DFT results

Compound & Space group & Theory & Remark & Bulk modulus [GPa] \\
\hline
ordered SnS₀.₅Te₀.₂₅Se₀.₂₅ & Pm & DFT (LDA) & - & 37 \\
In₃As₂P & I-4m2 & DFT-PBEsol & - & 59 \\
Al₂Ga₂GeO₈ & C2/m & DFT-PBEsol & - & 174 \\
TaZnGaGe & I-4m2 & MACE-MPA-0 (machine-learned potential) & - & 124 \\
V2W & I4/mmm & DFT-PBEsol & - & 233 \\
SrKTlO₂ & C2/m & MACE-MPA-0+D3(BJ) (machine-learned potential) & - & 36 \\
ordered Ba₀.₅Sr₁.₅MgP₂ & Cm & DFT-PBEsol & - & 45 \\
Ti₃RhNi₂ & P4/mmm & DFT-HSE06 & - & 170 \\
Ga₇As₃Sb₄ & R3m & DFT-PBEsol & - & 57 \\
Ti₂Zn₂C & R-3m & DFT-PBEsol & - & 117 \\
Pd₆FeCoAg₄ & I4/mmm & DFT-PBEsol & not the ground state & 167 \\
Y₃SbTe₂ & P-3m1 & PET-OMat-S (machine-learned potential) & - & 60 \\
TaZrSi & Fmmm & DFT-PBEsol & doubtful: it relaxed to a cell whose proportions differ from the given one's by over 8% & 176 \\
Cs₂MgC₂O₆ & R-3m & DFT-PBEsol & - & 26 \\
NbRu2RhAl2 & P4mm & DFT-PBEsol & - & 219 \\
LuAu₅ & F-43m & DFT-PBEsol & - & 149 \\
Ni₅Si & Cmmm & MACE-MPA-0 (machine-learned potential) & - & 204 \\
ordered CdI₀.₅Cl₁.₅ & Cm & rVV10 & - & 21 \\
TiNiSb & P6₃mc & DFT-PBEsol & - & 121 \\
La2InGe3Al4 & Amm2 & DFT-r2SCAN & - & 67 \\
rock-salt SnSb & Fm-3m & PET-OMAD-S (machine-learned potential) & - & 55 \\
TlGaSSe & R3m & MACE-MPA-0+D3(BJ) (machine-learned potential) & - & 34 \\
PdAl2Se4 & P-42m & DFT-PBEsol & - & 42 \\
CuAsS & P-3m1 & PET-OMat-S (machine-learned potential) & - & 69 \\